First-principles data

MACE-MPA-0 (machine-learned potential) run on AuInPCl in Pmn21, No. 31 (remark: doubtful: it includes the strain energy of another functional's geometry) finished: E_form = -0.18 eV/atom
GGA-PBE run on In2Ga3AlSb6 in Pmm2, No. 25 (remark: doubtful: it includes the strain energy of another functional's geometry) finished: E_form = -0.14 eV/atom
GGA-PBEsol run on Ba2YAg3O6 in P4/mmm, No. 123 finished: E_form = -1.67 eV/atom
DFT-LDA run on LiGaO2 in Pna21 finished: E_form = -2.32 eV/atom
GGA-PBE run on SnCdSTe in R3m finished: E_form = -0.34 eV/atom
GGA-PBEsol run on Pb3Ga5 in C222, No. 21 finished: E_form = 0.08 eV/atom
DFT-LDA run on ZrSnSe4 in P-3m1, No. 164 (remark: doubtful: it includes the strain energy of another functional's geometry) finished: E_form = -0.82 eV/atom
MACE-MPA-0 (machine-learned potential) run on GePbCSn in R3m, No. 160 (remark: doubtful: it includes the strain energy of another functional's geometry) finished: E_form = 0.73 eV/atom